## potassium molybdenum sulfide (KMoS) (space group P63/m, hexagonal)
r²SCAN results
spin polarisation of the current, negative for the minority spin: -4 %
lowest plasma frequency of any direction: 0.65 eV
highest plasma frequency of any direction: 3.51 eV
resistivity times mean free path: 57.7 10⁻¹⁶ Ω m²
resistivity times mean free path, along the best axis: 21.1 10⁻¹⁶ Ω m²
resistivity times mean free path, along the worst axis: 422.8 10⁻¹⁶ Ω m²

## sodium sulfide (Na2S3) (space group Cm, monoclinic)
DD-r2SCANH results
theoretical band gap: 3.35 eV

## Ba4PbBi2SbO12 (space group R-3, rhombohedral)
r²SCAN results
formation energy: -2.08 eV per atom

## lithium manganese fluoride (LiMnF3) (space group P3c1, trigonal)
a switching path (energies and Berry phases in r2SCAN+U) results
ideal switching field: 85.6 MV/cm